First-principles data

When a (10-1) slab of GdTa₃O₉ (P2₁/m) (top layer Gd, then 2 O) is calculated with r2SCAN, the m_loc of the uppermost Gd sites is 6.83 μ_B.
We ran r2SCAN+U on the (010) surface of Mn(SeO3)2 (P21/c) (ending in O over O, Se, O and Mn) and found that its m_loc of the uppermost Mn sites is 2.55 μ_B.
We ran r2SCAN on a (110) slab of Gd₂HfO₅ (Cmcm) (top layer 3 O, then Hf) and found that its m_loc of the uppermost Gd sites is 6.81 μ_B.
We ran r2SCAN on a (010) slab of MnSnSb (Fmmm) (top layer half a plane of Sb, then Sn) and found that its m_loc of the uppermost Mn sites is 3.72 μ_B.
We ran r2SCAN+U on the (10-14) surface of CaMn(BO3)2 (R-3) (ending in O over O and B) and found that its m_loc of the uppermost Mn sites is 2.65 μ_B.
We ran r2SCAN on a (110) slab of B2 CoGa (top layer CoGa, then CoGa) and found that its m_loc of the uppermost Co sites is 1.35 μ_B.
When a (111) slab of double perovskite Ba₂MnMoO₆ (top layer half a plane of Mn, then BaO₃) is calculated with r2SCAN+U, the m_loc of the uppermost Mn sites is 3.72 μ_B.
When a (10-11) slab of Y₂Co₃Ni (R-3m) (top layer half a plane of Co, then Y) is calculated with r2SCAN, the m_loc of the uppermost Co sites is 1.91 μ_B.
We ran r2SCAN+U on a (010) slab of vanadium(II) oxide (Pmmn) (top layer VO, then VO) and found that its m_loc of the uppermost V sites is 2.17 μ_B.
We ran r2SCAN+U on the (10-10) surface of Ba3NiSb2O9 (P63/mmc) (ending in half a plane of Ba2Ni2 over O) and found that its m_loc of the uppermost Ni sites is 1.52 μ_B.
We ran r2SCAN on a (110) slab of Ba₂CaRuO₆ (Fm-3m) (top layer 2 O, then Ba₂CaRuO₂) and found that its m_loc of the uppermost Ru sites is 0.65 μ_B.
When a (100) slab of FeNi₂ (C2/m) (top layer FeNi, then 2 Ni) is calculated with r2SCAN, the m_loc of the uppermost Ni sites is 0.87 μ_B and the m_loc of the uppermost Fe sites is 3.26 μ_B.
When a (100) slab of double perovskite barium manganese tungstate (Fm-3m) (top layer half a plane of Ba, then O) is calculated with r2SCAN+U, the m_loc of the uppermost Mn sites is 4.03 μ_B.
When a (010) slab of β-manganese(II) pyrovanadate (C2/m) (top layer Mn, then 2 O) is calculated with r2SCAN+U, the m_loc of the uppermost Mn sites is 3.97 μ_B.
When a (101) slab of sarcopside-type nickel orthophosphate (P2₁/c) (top layer 2 O, then P) is calculated with r2SCAN+U, the m_loc of the uppermost Ni sites is 1.63 μ_B.
We ran r2SCAN+U on a (010) slab of MgMnSi₂O₆ (C2/c) (top layer MgO₂, then MnO₂) and found that its m_loc of the uppermost Mn sites is 4.02 μ_B.
When the (111) surface of Ba2CaIrO6 (Fm-3m) (ending in half a plane of Ca over Ba) is calculated with r2SCAN, the m_loc of the uppermost Ir sites is 1.07 μ_B.
When a (11-1) slab of WSi₂O₆ (C2/c) (top layer O, then Si) is calculated with r2SCAN+U, the m_loc of the uppermost W sites is 0.84 μ_B.
When a (103) slab of BaMn₂Ge₂ (I4/mmm) (top layer Mn, then Ge) is calculated with r2SCAN, the m_loc of the uppermost Mn sites is 3.99 μ_B.
We ran r2SCAN+rVV10 on a (20-1) slab of GeVTe₆ (C2/m) (top layer Te, then Te and Te) and found that its m_loc of the uppermost V sites is 1.41 μ_B.
We ran r2SCAN on a (20-1) slab of CuMg₂O₃ (C2/m) (top layer O, then Mg) and found that its m_loc of the uppermost Cu sites is 0.57 μ_B.
When a (001) slab of V₂Se (C2/m) (top layer VSe, then Se) is calculated with r2SCAN, the m_loc of the uppermost V sites is 1.64 μ_B.
We ran r2SCAN+U on a (0001) slab of SrMnIrO₆ (P312) (top layer half a plane of Sr, then 3 O) and found that its m_loc of the uppermost Mn sites is 2.54 μ_B and its m_loc of the uppermost Ir sites is 1.06 μ_B.
We ran r2SCAN on the (100) surface of FeSbTe (P21/c) (ending in Te over Fe) and found that its m_loc of the uppermost Fe sites is 2.33 μ_B.
When a (111) slab of Heusler Ru₂FeSi (top layer half a plane of Si, then Ru) is calculated with r2SCAN, the m_loc of the uppermost Ru sites is 0.54 μ_B and the m_loc of the uppermost Fe sites is 3.12 μ_B.
When a (111) slab of thiospinel CuV₂S₄ (top layer half a plane of V, then Cu) is calculated with r2SCAN, the m_loc of the uppermost V sites is 1.69 μ_B.
When a (110) slab of Sc₅Ge₂Te₂ (Cmce) (top layer half a plane of Sc, then Sc and Ge) is calculated with r2SCAN, the m_loc of the uppermost Sc sites is 0.58 μ_B.
We ran r2SCAN on a (111) slab of GdIn₃ (Pm-3m) (top layer GdIn₃, then GdIn₃) and found that its m_loc of the uppermost Gd sites is 7.25 μ_B.
When a (101) slab of alpha-CeIr₂Si₂ (top layer half a plane of Ce, then Ir) is calculated with r2SCAN, the m_loc of the uppermost Ce sites is 1.04 μ_B.
When a (100) slab of NbCoB₂ (Pnma) (top layer half a plane of Co, then Nb, B, B, B, B, Nb, 2 Co and Nb) is calculated with r2SCAN, the m_loc of the uppermost Co sites is 1.48 μ_B.
When a (100) slab of AgNiF₅ (C2/c) (top layer F, then F and AgNiF) is calculated with r2SCAN+U, the m_loc of the uppermost Ni sites is 1.69 μ_B.
We ran r2SCAN+U on a (103) slab of Gd₂NiO₄ (I4/mmm) (top layer half a plane of O, then O and Gd) and found that its m_loc of the uppermost Gd sites is 6.81 μ_B and its m_loc of the uppermost Ni sites is 1.54 μ_B.